Computed values

Formula, Space group, System, Theory, Remark, "Mean distance from C to 4 Ge neighbours (for the defect's C, 64-site cell, one k-point) [Å]"
zincblende Si0.5Ge0.5, F-43m, "C–vacancy complex (CSi–VSi), ordered alloy host, Cs-symmetric defect with charge -1", PBEsol at r2SCAN's lattice, the ground state's spin is unsure; the cell may be too small, 2.090